Relaxed structures from a DFT study of the ligand transfer F* + CH3OH → OCH3* + HF, which hands OCH3 to a top Zr atom (originally bonded to 6 F) on β-ZrF4(100)

They can include metastable forms and reference structures, such as a clean host or a free molecule. Learned potentials proposed many of the starting structures, and made any amorphous part.

A slab (CF128H4OZr32), relaxed in r2SCAN+rVV10 with the first 54 atoms held:
166
Lattice="12.5928 0 0 3.1541 12.1914 0 0 0 27.5" pbc="T T F"
F 8.293 0.229 6.013
F 3.203 1.425 6
F 3.574 6.325 6.014
F 11.076 7.521 6
F 10.513 4.226 6.603
F 6.764 6.041 6.618
F 5.794 10.322 6.603
F 14.638 12.137 6.617
F 1.495 4.386 6.896
F 9.369 10.482 6.896
F 5.878 0.895 7.079
F 13.751 6.991 7.079
F 4.005 3.724 7.285
F 11.879 9.819 7.285
Zr 4.113 1.719 7.613
Zr 2.83 5.574 7.57
Zr 11.987 7.815 7.613
Zr 10.704 11.67 7.57
F 10.845 2.102 8.087
F 6.126 8.197 8.087
F 8.74 5.354 8.188
F 4.021 11.45 8.188
F 11.486 5.972 8.32
F 6.767 12.068 8.32
F 4.787 5.819 8.4
F 12.66 11.915 8.4
Zr 11.532 0.152 8.48
Zr 10.416 4.125 8.471
Zr 6.812 6.248 8.48
Zr 5.697 10.221 8.471
F 7.436 0.999 9.049
F 2.662 2.151 9
F 2.717 7.094 9.049
F 10.536 8.247 9.001
F 0.376 1.393 9.327
F 5.309 2.244 9.284
F 8.855 3.015 9.265
F 12.305 3.808 9.312
F 6.688 4.335 9.289
F 8.249 7.488 9.327
F 13.182 8.34 9.285
F 4.135 9.111 9.265
F 7.586 9.904 9.312
F 14.561 10.431 9.289
F 2.225 4.56 9.396
F 10.1 10.656 9.396
F 10.72 0.757 10.428
Zr 7.088 2.545 10.386
Zr 1.327 2.974 10.4
F 10.132 5.055 10.414
F 6.001 6.853 10.428
Zr 2.369 8.641 10.386
Zr 9.201 9.069 10.4
F 5.413 11.15 10.414
F 6.206 0.96 11.449
F 1.832 1.196 11.446
F 14.088 7.05 11.445
F 9.702 7.283 11.449
F 8.639 1.645 11.495
F 3.097 3.344 11.496
F 8.028 4.053 11.467
F 13.399 4.642 11.546
F 3.923 7.739 11.484
F 10.963 9.426 11.492
F 3.311 10.151 11.459
F 8.661 10.742 11.53
F 12.278 2.463 11.563
F 5.623 3.474 11.557
F 7.564 8.554 11.563
F 13.498 9.576 11.554
Zr 9.382 5.389 12.345
Zr 4.661 11.488 12.343
F 12.211 0.098 12.359
Zr 10.609 1.463 12.367
F 10.287 3.485 12.393
F 7.494 6.192 12.372
Zr 5.886 7.563 12.367
F 5.576 9.588 12.384
F 5.098 5.683 12.752
F 11.389 5.681 12.774
F 6.668 11.787 12.772
F 12.962 11.785 12.752
F 2.697 5.19 13.137
F 12.477 7.882 13.141
F 10.557 11.262 13.099
F 4.618 1.791 13.183
Zr 4.301 3.819 13.173
Zr 13.403 5.994 13.163
Zr 12.174 9.911 13.17
Zr 8.679 12.074 13.155
F 1.502 0.663 13.959
F 6.921 1.228 13.986
F 9.302 1.789 13.994
F 2.657 2.856 14.036
F 13.08 4.066 14.043
F 8.63 4.328 14.044
F 9.383 6.747 13.965
F 2.172 7.362 13.989
F 4.569 7.888 13.963
F 8.373 10.13 14.025
F 3.899 10.434 14.011
F 11.808 1.862 14.079
F 6.241 3.643 14.065
F 7.085 7.969 14.075
F 10.546 8.923 14.059
F 14.084 9.752 14.078
F 4.866 0.16 15.098
Zr 0.975 2.321 15.139
Zr 7.81 2.709 15.115
F 4.189 4.612 15.109
F 12.721 6.306 15.109
Zr 8.851 8.399 15.136
Zr 3.107 8.836 15.134
F 12 10.721 15.085
F 9.598 3.173 16.142
F 4.904 9.254 16.092
F 2.64 1.488 16.2
F 6.049 2.192 16.183
F 8.05 6.753 16.185
F 3.517 7.039 16.193
F 10.467 7.524 16.249
F 13.937 8.338 16.236
F 0.284 0.691 16.263
F 8.257 0.967 16.26
F 1.896 3.914 16.251
F 9.749 9.986 16.252
F 12.177 3.068 16.449
F 7.455 9.141 16.479
F 2.72 10.356 16.486
F 7.398 4.191 16.559
Zr 4.492 1.108 17.037
Zr 3.353 5.14 17.049
Zr 11.219 11.222 17.049
Zr 12.384 7.237 17.05
F 13.267 11.561 17.15
F 11.534 5.346 17.206
F 5.409 5.71 17.225
F 6.714 11.461 17.16
F 4.122 3.204 17.34
F 14.108 6.084 17.423
F 11.922 9.268 17.362
F 9.358 12.155 17.421
Zr 10.647 3.583 17.898
Zr 7.328 5.749 17.909
Zr 5.981 9.579 17.939
Zr 15.17 11.881 17.927
F 10.995 1.488 18.002
F 9.301 5.341 18.161
F 4.462 11.039 18.206
F 7.052 7.658 18.467
F 4.579 8.435 18.564
F 4.295 1.137 18.914
F 9.116 2.97 18.864
F 3.445 5.176 18.924
F 12.201 7.206 18.923
F 11.32 11.332 18.921
O 0.506 1.056 19.293
F 11.995 3.521 19.302
H 12.753 1.964 19.41
F 14.611 10.916 19.45
F 6.878 4.942 19.543
F 6.791 10.158 19.549
H 2.389 0.721 20.12
C 1.347 0.674 20.421
H 4.23 11.854 20.711
H 1.148 1.361 21.24

A slab (CF128H4OZr32), relaxed in r2SCAN+rVV10 with the first 54 atoms held:
166
Lattice="12.5928 0 0 3.1541 12.1914 0 0 0 27.5" pbc="T T F"
F 8.293 0.229 6.013
F 3.203 1.425 6
F 3.574 6.325 6.014
F 11.076 7.521 6
F 10.513 4.226 6.604
F 6.764 6.041 6.618
F 5.794 10.322 6.604
F 14.638 12.137 6.618
F 1.495 4.386 6.896
F 9.369 10.482 6.896
F 5.878 0.895 7.079
F 13.751 6.991 7.079
F 4.005 3.724 7.285
F 11.879 9.819 7.285
Zr 4.113 1.719 7.613
Zr 2.83 5.574 7.57
Zr 11.987 7.815 7.613
Zr 10.704 11.67 7.57
F 10.845 2.102 8.087
F 6.126 8.197 8.087
F 8.74 5.354 8.188
F 4.021 11.45 8.188
F 11.486 5.972 8.32
F 6.767 12.068 8.32
F 4.787 5.819 8.4
F 12.66 11.915 8.4
Zr 11.532 0.152 8.48
Zr 10.416 4.125 8.471
Zr 6.812 6.248 8.48
Zr 5.697 10.221 8.471
F 7.436 0.999 9.049
F 2.662 2.151 9
F 2.717 7.094 9.049
F 10.536 8.247 9.001
F 0.376 1.393 9.327
F 5.309 2.244 9.284
F 8.855 3.015 9.265
F 12.305 3.808 9.312
F 6.688 4.335 9.289
F 8.249 7.488 9.327
F 13.182 8.34 9.285
F 4.135 9.111 9.265
F 7.586 9.904 9.312
F 14.561 10.431 9.289
F 2.225 4.56 9.396
F 10.1 10.656 9.396
F 10.72 0.757 10.428
Zr 7.088 2.545 10.386
Zr 1.327 2.974 10.4
F 10.132 5.055 10.414
F 6.001 6.853 10.428
Zr 2.369 8.641 10.386
Zr 9.201 9.069 10.4
F 5.413 11.15 10.414
F 6.215 0.955 11.45
F 14.081 7.049 11.441
F 9.709 7.286 11.446
F 1.831 1.194 11.456
F 8.644 1.648 11.49
F 3.095 3.339 11.492
F 8.03 4.056 11.454
F 13.391 4.642 11.538
F 3.917 7.735 11.487
F 10.957 9.441 11.503
F 13.487 9.573 11.544
F 3.307 10.151 11.462
F 8.667 10.745 11.537
F 12.282 2.459 11.571
F 5.626 3.473 11.561
F 7.57 8.553 11.566
Zr 9.381 5.388 12.34
Zr 4.663 11.487 12.346
F 12.209 0.094 12.369
Zr 10.61 1.463 12.369
F 10.292 3.485 12.397
F 7.494 6.194 12.362
Zr 5.884 7.56 12.365
F 5.577 9.58 12.361
F 12.956 11.782 12.744
F 5.095 5.681 12.753
F 11.388 5.682 12.773
F 6.662 11.779 12.793
F 2.692 5.182 13.12
F 12.477 7.885 13.147
F 10.56 11.264 13.149
F 4.605 1.785 13.162
Zr 4.297 3.815 13.174
Zr 13.402 5.99 13.154
Zr 12.178 9.913 13.176
Zr 8.68 12.08 13.158
F 1.481 0.653 13.99
F 6.913 1.247 13.98
F 9.297 1.776 13.978
F 2.654 2.848 14.045
F 13.085 4.051 14.036
F 8.597 4.327 14.009
F 9.381 6.746 13.961
F 2.178 7.353 13.978
F 4.577 7.889 13.973
F 14.104 9.751 14.031
F 8.361 10.132 14.024
F 3.939 10.419 14.009
F 11.802 1.843 14.105
F 6.213 3.637 14.086
F 7.082 7.961 14.074
F 10.548 8.931 14.062
F 4.882 0.182 15.1
Zr 7.824 2.711 15.121
F 4.161 4.628 15.102
F 12.731 6.296 15.095
Zr 8.846 8.4 15.122
Zr 3.095 8.839 15.12
F 12.054 10.703 15.128
Zr 0.967 2.321 15.156
F 9.6 3.2 16.068
F 8.279 0.932 16.243
F 2.649 1.487 16.204
F 6.081 2.201 16.221
F 8.064 6.772 16.204
F 3.489 7.054 16.212
F 10.459 7.552 16.233
F 13.918 8.343 16.208
F 4.867 9.208 16.164
F 9.735 10.004 16.234
F 1.896 3.902 16.261
F 0.3 0.715 16.392
F 12.172 3.106 16.441
F 15.286 10.429 16.357
F 7.395 4.227 16.519
F 7.447 9.145 16.467
Zr 4.5 1.134 17.044
Zr 3.346 5.147 17.041
Zr 12.368 7.224 17.031
F 11.462 5.376 17.145
Zr 11.188 11.209 17.063
F 6.76 11.451 17.128
F 5.397 5.709 17.17
F 4.128 3.224 17.354
F 14.087 6.072 17.411
F 11.912 9.261 17.356
F 13.221 11.585 17.411
F 9.361 12.167 17.426
Zr 10.634 3.574 17.916
Zr 7.305 5.74 17.897
Zr 6.018 9.636 17.933
Zr 15.177 11.845 17.972
F 11.174 1.553 18.093
F 4.527 11.13 18.126
F 9.254 5.332 18.217
F 6.907 7.655 18.423
F 8.991 2.859 18.613
F 4.507 8.644 18.731
F 4.275 1.124 18.906
F 3.472 5.274 18.912
F 12.247 7.224 18.914
H 3.001 9.3 18.896
O 14.766 9.835 18.867
F 11.179 11.194 18.952
F 11.653 3.915 19.467
F 6.793 4.941 19.515
F 6.937 10.148 19.495
F 12.297 0.051 19.802
H 13.111 10.212 20.026
C 14.061 9.694 20.133
H 13.88 8.636 20.306
H 14.649 10.137 20.934

A slab (CF128H4OZr32), relaxed in r2SCAN+rVV10 with the first 54 atoms held:
166
Lattice="12.5928 0 0 3.1541 12.1914 0 0 0 27.5" pbc="T T F"
F 8.293 0.229 6.013
F 3.203 1.425 6
F 3.574 6.325 6.014
F 11.076 7.521 6
F 10.513 4.226 6.603
F 6.764 6.041 6.618
F 5.794 10.322 6.603
F 14.638 12.137 6.617
F 1.495 4.386 6.896
F 9.369 10.482 6.896
F 5.878 0.895 7.079
F 13.751 6.991 7.079
F 4.005 3.724 7.285
F 11.879 9.819 7.285
Zr 4.113 1.719 7.613
Zr 2.83 5.574 7.57
Zr 11.987 7.815 7.613
Zr 10.704 11.67 7.57
F 10.845 2.102 8.087
F 6.126 8.197 8.087
F 8.74 5.354 8.188
F 4.021 11.45 8.188
F 11.486 5.972 8.32
F 6.767 12.068 8.32
F 4.787 5.819 8.4
F 12.66 11.915 8.4
Zr 11.532 0.152 8.48
Zr 10.416 4.125 8.471
Zr 6.812 6.248 8.48
Zr 5.697 10.221 8.471
F 7.436 0.999 9.049
F 2.662 2.151 9
F 2.717 7.094 9.049
F 10.536 8.247 9.001
F 0.376 1.393 9.327
F 5.309 2.244 9.284
F 8.855 3.015 9.265
F 12.305 3.808 9.312
F 6.688 4.335 9.289
F 8.249 7.488 9.327
F 13.182 8.34 9.285
F 4.135 9.111 9.265
F 7.586 9.904 9.312
F 14.561 10.431 9.289
F 2.225 4.56 9.396
F 10.1 10.656 9.396
F 10.72 0.757 10.428
Zr 7.088 2.545 10.386
Zr 1.327 2.974 10.4
F 10.132 5.055 10.414
F 6.001 6.853 10.428
Zr 2.369 8.641 10.386
Zr 9.201 9.069 10.4
F 5.413 11.15 10.414
F 6.205 0.957 11.449
F 1.833 1.194 11.445
F 14.087 7.044 11.433
F 9.701 7.285 11.447
F 8.638 1.643 11.489
F 3.098 3.347 11.492
F 8.027 4.056 11.458
F 3.921 7.738 11.485
F 10.956 9.431 11.506
F 3.31 10.152 11.46
F 8.661 10.747 11.53
F 12.279 2.461 11.565
F 5.623 3.469 11.56
F 13.402 4.637 11.55
F 7.561 8.558 11.561
F 13.501 9.574 11.559
Zr 9.381 5.388 12.344
Zr 4.658 11.487 12.346
F 12.206 0.097 12.364
Zr 10.605 1.463 12.365
F 10.286 3.484 12.392
F 7.496 6.196 12.368
Zr 5.885 7.562 12.369
F 5.571 9.586 12.386
F 12.96 11.782 12.742
F 5.098 5.681 12.757
F 11.391 5.681 12.763
F 6.664 11.778 12.786
F 2.697 5.194 13.144
F 12.475 7.887 13.123
F 10.559 11.259 13.118
F 4.606 1.784 13.182
Zr 4.299 3.816 13.174
Zr 13.405 6.001 13.153
Zr 12.18 9.917 13.184
Zr 8.68 12.073 13.151
F 1.488 0.667 13.953
F 6.91 1.226 13.982
F 9.288 1.772 13.979
F 2.638 2.86 14.017
F 8.608 4.328 14.02
F 9.397 6.75 13.962
F 2.176 7.379 13.969
F 4.572 7.888 13.97
F 8.384 10.126 14.024
F 3.897 10.432 14.023
F 11.796 1.87 14.083
F 6.229 3.634 14.067
F 13.069 4.075 14.057
F 7.092 7.967 14.071
F 10.571 8.929 14.093
F 14.083 9.756 14.09
F 4.863 0.157 15.104
Zr 0.964 2.329 15.131
Zr 7.81 2.704 15.118
F 4.182 4.59 15.117
F 12.726 6.327 15.086
Zr 8.859 8.393 15.134
Zr 3.102 8.831 15.145
F 12.029 10.74 15.111
F 9.602 3.18 16.074
F 4.892 9.235 16.105
F 0.276 0.681 16.247
F 2.642 1.467 16.153
F 6.043 2.171 16.187
F 8.052 6.734 16.175
F 3.506 7.014 16.185
F 13.943 8.314 16.241
F 8.238 0.948 16.265
F 1.901 3.887 16.26
F 10.448 7.553 16.271
F 9.745 10.031 16.259
F 12.178 3.042 16.483
F 7.384 4.192 16.536
F 7.468 9.109 16.471
F 2.683 10.357 16.515
Zr 4.468 1.071 17.018
Zr 12.372 7.212 17.043
Zr 3.356 5.121 17.056
F 11.486 5.344 17.093
Zr 11.227 11.223 17.079
F 6.707 11.402 17.084
F 5.403 5.701 17.239
F 4.137 3.174 17.346
F 13.277 11.637 17.273
F 14.095 6.055 17.417
F 11.946 9.272 17.35
F 9.321 12.184 17.518
Zr 10.637 3.576 17.904
Zr 7.337 5.724 17.909
Zr 6.012 9.519 17.937
Zr 15.243 11.905 17.945
F 11.157 1.537 18.225
F 9.297 5.33 18.186
F 4.473 10.93 18.187
F 7.111 7.639 18.474
F 8.995 2.88 18.622
F 4.636 8.342 18.564
F 3.795 1.071 18.822
H 1.902 0.861 18.939
F 3.428 5.137 18.931
F 12.173 7.176 18.91
O 0.957 1.082 19.02
F 11.271 11.271 18.954
F 11.651 3.94 19.465
F 6.86 4.926 19.539
F 6.834 10.157 19.515
F 14.743 11.203 19.621
C 0.735 1.517 20.393
H 12.275 1.759 20.486
H 1.334 2.407 20.574
H 1.005 0.711 21.073

A slab (CF127H3OZr32), relaxed in r2SCAN+rVV10 with the first 54 atoms held:
164
Lattice="12.5928 0 0 3.1541 12.1914 0 0 0 27.5" pbc="T T F"
F 8.293 0.229 6.013
F 3.203 1.425 6
F 3.574 6.325 6.014
F 11.076 7.521 6
F 10.513 4.226 6.603
F 6.764 6.041 6.618
F 5.794 10.322 6.603
F 14.638 12.137 6.617
F 1.495 4.386 6.896
F 9.369 10.482 6.896
F 5.878 0.895 7.079
F 13.751 6.991 7.079
F 4.005 3.724 7.285
F 11.879 9.819 7.285
Zr 4.113 1.719 7.613
Zr 2.83 5.574 7.57
Zr 11.987 7.815 7.613
Zr 10.704 11.67 7.57
F 10.845 2.102 8.087
F 6.126 8.197 8.087
F 8.74 5.354 8.188
F 4.021 11.45 8.188
F 11.486 5.972 8.32
F 6.767 12.068 8.32
F 4.787 5.819 8.4
F 12.66 11.915 8.4
Zr 11.532 0.152 8.48
Zr 10.416 4.125 8.471
Zr 6.812 6.248 8.48
Zr 5.697 10.221 8.471
F 7.436 0.999 9.049
F 2.662 2.151 9
F 2.717 7.094 9.049
F 10.536 8.247 9.001
F 0.376 1.393 9.327
F 5.309 2.244 9.284
F 8.855 3.015 9.265
F 12.305 3.808 9.312
F 6.688 4.335 9.289
F 8.249 7.488 9.327
F 13.182 8.34 9.285
F 4.135 9.111 9.265
F 7.586 9.904 9.312
F 14.561 10.431 9.289
F 2.225 4.56 9.396
F 10.1 10.656 9.396
F 10.72 0.757 10.428
Zr 7.088 2.545 10.386
Zr 1.327 2.974 10.4
F 10.132 5.055 10.414
F 6.001 6.853 10.428
Zr 2.369 8.641 10.386
Zr 9.201 9.069 10.4
F 5.413 11.15 10.414
F 6.199 0.952 11.432
F 1.831 1.191 11.447
F 14.086 7.05 11.444
F 9.707 7.289 11.447
F 8.637 1.643 11.492
F 3.092 3.337 11.495
F 8.028 4.057 11.461
F 13.389 4.642 11.541
F 3.922 7.742 11.491
F 10.961 9.438 11.502
F 3.309 10.15 11.462
F 8.674 10.739 11.538
F 12.28 2.461 11.562
F 5.623 3.471 11.56
F 7.564 8.555 11.566
F 13.494 9.575 11.55
Zr 9.382 5.394 12.342
Zr 4.663 11.485 12.345
F 12.212 0.096 12.367
Zr 10.608 1.466 12.367
F 10.289 3.489 12.384
F 7.493 6.195 12.367
Zr 5.888 7.56 12.368
F 5.574 9.582 12.387
F 5.088 5.686 12.745
F 12.962 11.784 12.749
F 11.386 5.683 12.775
F 6.672 11.779 12.776
F 2.689 5.176 13.12
F 12.482 7.882 13.148
F 10.562 11.272 13.139
F 4.602 1.789 13.17
Zr 4.297 3.818 13.175
Zr 13.399 5.985 13.159
Zr 12.179 9.912 13.173
Zr 8.686 12.086 13.151
F 6.916 1.286 13.926
F 1.511 0.657 13.961
F 9.31 1.8 13.984
F 13.086 4.052 14.047
F 8.62 4.346 14.023
F 9.381 6.765 13.966
F 2.185 7.34 13.981
F 4.579 7.88 13.982
F 8.366 10.129 14.022
F 3.906 10.426 14.024
F 11.811 1.865 14.075
F 2.66 2.848 14.056
F 6.217 3.674 14.071
F 7.084 7.955 14.088
F 10.555 8.937 14.07
F 14.1 9.738 14.061
F 4.908 0.167 15.1
Zr 0.972 2.3 15.144
Zr 7.815 2.733 15.109
F 4.153 4.627 15.109
F 12.717 6.286 15.097
Zr 8.849 8.417 15.139
Zr 3.101 8.815 15.126
F 12.049 10.721 15.099
F 9.567 3.201 16.135
F 4.873 9.26 16.134
F 0.242 0.674 16.23
F 8.201 0.96 16.18
F 2.634 1.464 16.217
F 6.042 2.205 16.177
F 8.108 6.764 16.239
F 3.502 7.042 16.224
F 13.921 8.292 16.201
F 9.758 10.021 16.247
F 1.869 3.881 16.276
F 10.472 7.579 16.256
F 12.143 3.043 16.468
F 7.343 4.225 16.516
F 7.45 9.139 16.482
F 15.246 10.314 16.493
Zr 4.506 1.115 17.044
Zr 12.364 7.217 17.041
Zr 11.239 11.25 17.033
Zr 3.331 5.127 17.051
F 6.757 11.45 17.13
F 13.272 11.863 17.106
F 11.448 5.367 17.169
F 5.382 5.696 17.214
F 4.113 3.204 17.345
F 11.987 9.313 17.333
F 14.074 6.053 17.425
F 9.392 12.171 17.458
Zr 7.298 5.738 17.901
Zr 15.163 11.817 17.92
Zr 10.709 3.506 17.959
Zr 5.983 9.638 17.953
F 9.204 5.114 18.232
F 4.527 11.246 18.213
F 6.911 7.651 18.425
F 11.664 1.566 18.465
F 9.217 2.515 18.631
F 4.488 8.674 18.67
F 4.292 1.123 18.909
F 3.44 5.197 18.923
F 12.221 7.267 18.919
F 11.413 11.315 18.908
O 14.576 10.882 19.417
F 11.576 4.065 19.538
F 6.802 4.983 19.548
F 6.912 10.131 19.518
H 13.154 9.657 20.232
C 14.136 10.062 20.48
H 14.852 9.252 20.621
H 14.064 10.662 21.387

A slab (CF128H4OZr32), relaxed in r2SCAN+rVV10 with the first 54 atoms held:
166
Lattice="12.5928 0 0 3.1541 12.1914 0 0 0 27.5" pbc="T T F"
F 8.293 0.229 6.013
F 3.203 1.425 6
F 3.574 6.325 6.014
F 11.076 7.521 6
F 10.513 4.226 6.604
F 6.764 6.041 6.618
F 5.794 10.322 6.604
F 14.638 12.137 6.618
F 1.495 4.386 6.896
F 9.369 10.482 6.896
F 5.878 0.895 7.079
F 13.751 6.991 7.079
F 4.005 3.724 7.285
F 11.879 9.819 7.285
Zr 4.113 1.719 7.613
Zr 2.83 5.574 7.57
Zr 11.987 7.815 7.613
Zr 10.704 11.67 7.57
F 10.845 2.102 8.087
F 6.126 8.197 8.087
F 8.74 5.354 8.188
F 4.021 11.45 8.188
F 11.486 5.972 8.32
F 6.767 12.068 8.32
F 4.787 5.819 8.4
F 12.66 11.915 8.4
Zr 11.532 0.152 8.48
Zr 10.416 4.125 8.471
Zr 6.812 6.248 8.48
Zr 5.697 10.221 8.471
F 7.436 0.999 9.049
F 2.662 2.151 9
F 2.717 7.094 9.049
F 10.536 8.247 9.001
F 0.376 1.393 9.327
F 5.309 2.244 9.284
F 8.855 3.015 9.265
F 12.305 3.808 9.312
F 6.688 4.335 9.289
F 8.249 7.488 9.327
F 13.182 8.34 9.285
F 4.135 9.111 9.265
F 7.586 9.904 9.312
F 14.561 10.431 9.289
F 2.225 4.56 9.396
F 10.1 10.656 9.396
F 10.72 0.757 10.428
Zr 7.088 2.545 10.386
Zr 1.327 2.974 10.4
F 10.132 5.055 10.414
F 6.001 6.853 10.428
Zr 2.369 8.641 10.386
Zr 9.201 9.069 10.4
F 5.413 11.15 10.414
F 14.082 7.049 11.44
F 9.71 7.286 11.446
F 6.214 0.956 11.45
F 1.83 1.194 11.457
F 8.644 1.647 11.49
F 3.095 3.338 11.491
F 8.03 4.056 11.455
F 13.391 4.642 11.538
F 3.918 7.735 11.487
F 10.957 9.441 11.503
F 13.487 9.574 11.544
F 3.308 10.151 11.461
F 8.667 10.746 11.537
F 12.282 2.459 11.571
F 5.626 3.472 11.562
F 7.57 8.553 11.566
Zr 9.381 5.388 12.34
Zr 4.663 11.487 12.346
F 12.209 0.094 12.369
Zr 10.61 1.462 12.369
F 10.291 3.485 12.397
F 7.495 6.194 12.361
Zr 5.884 7.56 12.364
F 5.577 9.58 12.361
F 12.956 11.782 12.744
F 5.096 5.681 12.752
F 11.388 5.681 12.773
F 6.662 11.78 12.792
F 2.692 5.182 13.117
F 12.477 7.884 13.143
F 10.56 11.264 13.148
F 4.605 1.785 13.165
Zr 4.297 3.815 13.175
Zr 13.402 5.989 13.154
Zr 12.178 9.912 13.176
Zr 8.68 12.08 13.159
F 1.482 0.652 13.991
F 6.914 1.247 13.98
F 9.297 1.776 13.978
F 2.653 2.848 14.043
F 13.086 4.053 14.038
F 8.598 4.328 14.011
F 9.38 6.747 13.961
F 2.178 7.352 13.98
F 4.575 7.888 13.972
F 14.103 9.749 14.032
F 8.361 10.13 14.021
F 3.936 10.418 14.007
F 11.804 1.844 14.105
F 6.213 3.639 14.087
F 7.08 7.96 14.073
F 10.549 8.93 14.063
F 4.882 0.178 15.102
Zr 7.824 2.711 15.121
F 4.16 4.628 15.101
F 12.728 6.299 15.094
Zr 8.845 8.4 15.122
Zr 3.095 8.838 15.12
F 12.053 10.704 15.127
Zr 0.968 2.321 15.156
F 9.601 3.198 16.07
F 8.278 0.933 16.244
F 2.654 1.486 16.202
F 6.08 2.2 16.218
F 8.061 6.773 16.202
F 3.493 7.053 16.213
F 10.457 7.552 16.235
F 13.919 8.343 16.209
F 4.869 9.211 16.157
F 9.735 10.006 16.233
F 1.897 3.9 16.262
F 0.304 0.715 16.395
F 12.173 3.106 16.439
F 15.289 10.428 16.358
F 7.396 4.221 16.529
F 7.446 9.151 16.463
Zr 4.502 1.134 17.047
Zr 3.346 5.146 17.043
Zr 12.367 7.225 17.029
F 11.464 5.376 17.14
Zr 11.188 11.209 17.062
F 6.761 11.453 17.143
F 5.398 5.7 17.177
F 4.128 3.223 17.354
F 14.087 6.072 17.408
F 11.912 9.261 17.355
F 13.222 11.584 17.401
F 9.362 12.167 17.427
Zr 10.637 3.576 17.915
Zr 7.309 5.743 17.9
Zr 6.013 9.634 17.932
Zr 15.174 11.845 17.972
F 11.169 1.553 18.086
F 4.524 11.13 18.135
F 9.259 5.335 18.211
F 6.902 7.658 18.407
F 8.996 2.868 18.623
F 4.498 8.637 18.715
F 4.286 1.13 18.91
F 3.466 5.27 18.914
F 12.245 7.222 18.913
H 2.994 9.296 18.889
O 14.761 9.835 18.866
F 11.187 11.198 18.951
F 11.671 3.912 19.458
F 6.806 5.006 19.549
F 6.931 10.11 19.505
F 12.275 0.052 19.804
H 13.113 10.209 20.036
C 14.062 9.688 20.135
H 13.881 8.63 20.304
H 14.656 10.126 20.935
